First-principles data

crystal	functional	remark	log10 of the compensating charge density in cm⁻³
BAs, doped with 10^17 cm⁻³ Be, grown at 900 °C with anion share 1	VASP (PBEsol)	an upper limit	12
WS2 containing 10^20.7 Nb atoms/cm³, grown at 650 °C and anion richness 0.3 (0 = anion-poor, 1 = anion-rich)	VASP (PBEsol)	an upper limit	12
zinc-doped GaP with a dopant concentration of 10^16.8 cm⁻³, annealed at 500 °C after growth at 850 °C, an anion share of 0.25 and a hydrogen partial pressure of 10^−2 bar	HSE (33% exact exchange) defect energies in mass action	an upper limit	12
MoSe2 containing 10^15.8 Ti atoms/cm³, grown at 1100 °C and anion richness 0.7 (0 = anion-poor, 1 = anion-rich)	VASP (PBEsol with hybrid band edges)	an upper limit	12
GaAs containing 10^17.5 Cd atoms/cm³, grown at 675 °C and anion richness 0.4 (0 = anion-poor, 1 = anion-rich)	HSE (33% exact exchange) defect energies in mass action	an upper limit	12
SnO, doped with 10^17.5 cm⁻³ Na, grown at 450 °C with anion share 1	VASP (PBEsol)	an upper limit	12
SnSe, doped with 10^18.1 cm⁻³ Na, grown at 300 °C with anion share 1	HSE (33% exact exchange) defect energies in mass action	an upper limit	12
GaAs containing 10^17.4 Be atoms/cm³, grown at 600 °C and anion richness 0.5 (0 = anion-poor, 1 = anion-rich)	our DFT code (r2SCAN)	an upper limit	12